DFT results

Task: estimate the RPBE on rescaled PBEsol geometries result for the (523) surface of W (tungsten) (space group Im-3m) (unreconstructed, vicinal to (211)) (remark: not checked against measurements).
Answer: work function Φ 4.2 eV
Measurements on W (bcc, Im-3m) find a work function of 4.55 eV.

Task: estimate the DFT (r2SCAN) result for decohesion at a (100) layer of vanadium atoms substituting for molybdenum in Mo (molybdenum) (space group Im-3m) (2.52 V per nm² or 1 per 4 primitive cells of the plane, neutral cell, cut between atomic planes 1.58 Å apart, with V on the relaxed surface after cleaving) (remark: r2SCAN probably overstates the clean faces' magnetism).
Answer: work function Φ (of the face with V) 3.7 eV

Q: What does DFT (r2SCAN) give for decohesion at a (001) layer of ruthenium atoms substituting for molybdenum in MoSi<sub>2</sub> (molybdenum disilicide) (space group I4/mmm) (C11b structure, 2.44 Ru per nm² or 1 per 4 primitive cells of the plane, neutral cell, cut between atomic planes 1.33 Å apart, with Si outermost on both sides, with Ru on the relaxed surface after cleaving)?
A: The work function Φ (of the face with Ru) is 4.7 eV.

Task: estimate the RPBE on rescaled PBEsol geometries result for the (331) surface of Co (space group Fm-3m) (unreconstructed, vicinal to (111)) (remark: not checked against measurements).
Answer: work function Φ 4.3 eV
As measured, Co (fcc, Fm-3m) has a work function of 5 eV.

Task: estimate the r²SCAN+rVV10 result for the platinum (111) surface under a 3% biaxial tension (remark: the slab's magnetism may be an artefact).
Answer: work function Φ 5.7 eV

Task: estimate the r²SCAN+rVV10 result for two layers of pseudomorphic Pd on Cu(100) (remark: the added element's arrangement is assumed).
Answer: work function Φ 5.3 eV

Task: estimate the r²SCAN+rVV10 result for two layers of pseudomorphic Mo on Ru(0001) (remark: the added element's arrangement is assumed).
Answer: work function Φ 5.2 eV

Q: What does DFT (PBEsol) give for the aluminum (111) surface under a 3% biaxial tension?
A: The work function Φ is 4.0 eV.

Task: estimate the DFT (r2SCAN) result for (10-10) cleavage with O occupying interstitial sites on the fracture plane in TaN (tantalum nitride) (space group P-6m2) (WC-type structure, 2.95 O per nm² or 1 per 4 primitive cells of the plane, neutral cell, cut between atomic planes 1.70 Å apart, with N outermost on one side and Ta on the other, with O on the relaxed surface after cleaving) (remark: r2SCAN probably overstates the clean faces' magnetism; the clean faces are a reconstruction, which may need heat to form).
Answer: work function Φ (of the face with O, on the side cut with Ta outermost) 6.0 eV